Compound & System & Functional & Remark & Oxygen-17 isotropic hyperfine coupling (HFC) [MHz] & ¹⁷O HFC tensor principal value of least magnitude [MHz] & ¹⁷O hyperfine principal value (intermediate in magnitude) [MHz] & ¹⁷O HFC tensor principal value of greatest magnitude [MHz] \\
\hline
a-InGaZnO₄ cooled at a rate of 270 × 10¹² K/s & O atom (neighbours Zn at 1.94 Å (which has 4 O), Zn at 1.94 Å (4 O), Zn at 2.02 Å (4 O), In at 2.22 Å (4 O); 2.97 Å from the defect) at an O vacancy (charge +1; the missing O was bonded to 1 In and 3 Zn; nearest metals In at 1.8 Å, Zn at 2.2 Å, Zn at 2.4 Å, Zn at 2.5 Å and Ga at 3.5 Å) & HSE06 on r2SCAN geometries & not checked against measurements; a learned potential made the glass; it may ionize in a larger cell; this form is never the stable one in HSE06 & -98.0 & -80.0 & -80.0 & -134 \\
a-In–Ga–Zn–O with cation ratio In:Ga:Zn = 1:2:1 & O atom (neighbours Ga at 1.89 Å (which has 5 O), Ga at 1.98 Å (5 O), In at 2.16 Å (5 O); 2.41 Å from the defect) at interstitial H (charge 0; as H on metal; nearest metals Ga at 1.7 Å, Ga at 2.7 Å, In at 2.9 Å, Ga at 3.0 Å and Ga at 3.1 Å) & LAK on r2SCAN geometries & a learned potential made the glass; this form is never the stable one in HSE06 & -23.9 & -10.6 & -10.8 & -50.4 \\
non-crystalline Ga-Zn oxide of metal composition Ga:Zn = 2:1 & O atom (neighbours Ga at 1.83 Å (which has 5 O), Ga at 1.83 Å (3 O), Zn at 1.97 Å (3 O); 2.46 Å from the defect) at an O vacancy holding two H (charge +1; as two H on metals; the missing O was bonded to 2 Ga and 1 Zn; nearest metals Zn at 1.8 Å, Ga at 1.9 Å, Ga at 2.2 Å, Ga at 3.0 Å and Ga at 3.3 Å) & r2SCAN & a learned potential made the glass; the structure isn't a minimum in HSE06; this form is never the stable one in HSE06 & -29.0 & -19.8 & -20.4 & -46.8 \\
a-In–Ga–Zn–O with cation ratio In:Ga:Zn = 10:1:1 & O atom (neighbours In at 2.05 Å (which has 3 O), In at 2.07 Å (5 O), In at 2.08 Å (5 O); 2.78 Å from the defect) at an O vacancy (charge +1; the missing O was bonded to 3 In; nearest metals In at 1.7 Å, In at 2.2 Å, In at 2.3 Å, In at 3.2 Å and In at 3.6 Å) & LAK on r2SCAN geometries & not checked against measurements; a learned potential made the glass; this form is never the stable one in HSE06 & -39.8 & -29.0 & -29.2 & -61.2 \\
amorphous In-Ga-Zn oxide (In:Ga:Zn = 5:1:6) & O atom (neighbours Zn at 1.95 Å (which has 4 O), Zn at 1.98 Å (5 O), Zn at 2.03 Å (4 O), In at 2.17 Å (5 O); 2.93 Å from the defect) at an O vacancy (charge +1; the missing O was bonded to 1 In, 1 Ga and 2 Zn; nearest metals Ga at 1.6 Å, In at 2.1 Å, Zn at 2.2 Å, Zn at 2.9 Å and Zn at 2.9 Å) & LAK on r2SCAN geometries & not checked against measurements; a learned potential made the glass; it may ionize in a larger cell; this form is never the stable one in HSE06 & -55.2 & -42.3 & -42.7 & -80.8 \\
non-crystalline In-Ga oxide of metal composition In:Ga = 3:1 & O atom (neighbours Ga at 1.80 Å (which has 4 O), In at 2.12 Å (6 O), In at 2.16 Å (5 O); 5.28 Å from the defect) at an O vacancy holding one H (charge 0; as H on metal; the missing O was bonded to 2 In and 2 Ga; nearest metals Ga at 2.0 Å, In at 2.3 Å, Ga at 2.4 Å, In at 2.4 Å and Ga at 3.4 Å) & r2SCAN & not checked against measurements; a learned potential made the glass; it may ionize in a larger cell; this form is never the stable one in HSE06 & -55.5 & -45.1 & -45.4 & -76.0 \\
amorphous In-Ga oxide (In:Ga = 2:1) & O atom (neighbours Ga at 1.87 Å (which has 4 O), In at 2.10 Å (3 O), In at 2.22 Å (6 O), In at 2.56 Å (6 O); 4.02 Å from the defect) at an O vacancy holding one H (charge 0; as H on metal; the missing O was bonded to 2 In and 2 Ga; nearest metals Ga at 1.9 Å, Ga at 2.1 Å, In at 2.2 Å, In at 2.6 Å and Ga at 3.4 Å) & LAK on r2SCAN geometries & not checked against measurements; a learned potential made the glass; it may ionize in a larger cell; this form is never the stable one in HSE06 & -44.9 & -36.1 & -36.4 & -62.2 \\
a-In–Ga–Zn–O with cation ratio In:Ga:Zn = 1:1:2 & O atom (neighbours Ga at 1.83 Å (which has 3 O), Zn at 1.94 Å (4 O), Zn at 1.97 Å (4 O); 2.73 Å from the defect) at an O vacancy (charge +1; the missing O was bonded to 1 In, 1 Ga and 2 Zn; nearest metals Zn at 1.8 Å, Ga at 1.9 Å, In at 2.2 Å, Zn at 2.4 Å and In at 3.4 Å) & LAK on r2SCAN geometries & not checked against measurements; a learned potential made the glass; it may ionize in a larger cell; this form is never the stable one in HSE06 & -50.6 & -39.6 & -39.9 & -72.4 \\
a-In–Ga–Zn–O with cation ratio In:Ga:Zn = 4:1:1 & O atom (neighbours In at 2.10 Å (which has 4 O), Zn at 2.13 Å (5 O), In at 2.27 Å (6 O), In at 2.29 Å (4 O); 3.31 Å from the defect) at an O vacancy holding one H (charge 0; as H on metal; the missing O was bonded to 2 In, 1 Ga and 1 Zn; nearest metals Zn at 1.9 Å, In at 1.9 Å, Zn at 2.7 Å, In at 2.7 Å and In at 3.5 Å) & HSE06 on r2SCAN geometries & not checked against measurements; a learned potential made the glass; it may ionize in a larger cell; this form is never the stable one in HSE06 & -69.1 & -59.0 & -59.2 & -89.2 \\
non-crystalline Ga-Zn oxide of metal composition Ga:Zn = 1:1 & O atom (neighbours Ga at 1.86 Å (which has 5 O), Zn at 1.92 Å (4 O), Zn at 1.95 Å (3 O); 5.43 Å from the defect) at an O vacancy holding one H (charge 0; as H on metal; the missing O was bonded to 2 Ga and 2 Zn; nearest metals Zn at 1.9 Å, Zn at 2.0 Å, Ga at 2.4 Å, Ga at 2.4 Å and Zn at 3.1 Å) & HSE06 on r2SCAN geometries & not checked against measurements; a learned potential made the glass; this form is never the stable one in HSE06 & -46.7 & -37.0 & -37.3 & -65.9 \\
a-In–Ga–Zn–O with cation ratio In:Ga:Zn = 3:2:1 & O atom (neighbours Ga at 1.83 Å (which has 2 O), Ga at 1.90 Å (4 O), In at 2.12 Å (5 O); 2.72 Å from the defect) at an O vacancy holding one H (charge 0; as H on metal; the missing O was bonded to 2 In and 1 Ga; nearest metals Ga at 1.9 Å, In at 2.0 Å, In at 2.3 Å, Ga at 3.3 Å and Zn at 3.4 Å) & HSE06 on r2SCAN geometries & not checked against measurements; a learned potential made the glass; it may ionize in a larger cell; this form is never the stable one in HSE06 & -40.6 & -32.1 & -32.7 & -57.1 \\
non-crystalline Ga-Zn oxide of metal composition Ga:Zn = 5:1 & O atom (neighbours Ga at 1.89 Å (which has 5 O), Ga at 1.91 Å (3 O), Ga at 2.02 Å (5 O), Zn at 2.39 Å (5 O); 2.32 Å from the defect) at an O vacancy (charge +1; the missing O was bonded to 3 Ga; nearest metals Ga at 1.6 Å, Ga at 2.7 Å, Ga at 2.8 Å, Ga at 3.1 Å and Ga at 3.4 Å) & LAK on r2SCAN geometries & not checked against measurements; a learned potential made the glass; this form is never the stable one in HSE06 & -67.6 & -57.2 & -57.8 & -87.7 \\
amorphous Ga-Zn oxide (Ga:Zn = 1:2) & O atom (neighbours Ga at 1.81 Å (which has 3 O), Zn at 1.99 Å (5 O), Zn at 2.03 Å (3 O), Zn at 2.11 Å (4 O); 2.68 Å from the defect) at an O vacancy holding one H (charge 0; as H on metal; the missing O was bonded to 2 Ga and 1 Zn; nearest metals Zn at 1.6 Å, Ga at 1.8 Å, Zn at 3.0 Å, Ga at 3.0 Å and Zn at 3.4 Å) & HSE06 on r2SCAN geometries & not checked against measurements; a learned potential made the glass; this form is never the stable one in HSE06 & -33.8 & -19.3 & -19.4 & -62.8 \\